Computed values

compound & symmetry & theory & result \\
\hline
tetragonal IrCu2Zn & P4/mmm & r2SCAN & magnitude of the Zn quadrupole coupling constant 17.0 MHz; highest nuclear quadrupole resonance frequency of zinc 5.11 MHz \\
hexagonal YFe3Ga2 & P6/mmm & r2SCAN & magnitude of the Ga quadrupole coupling constant 42.9 MHz; highest nuclear quadrupole resonance frequency of gallium 21.4 MHz \\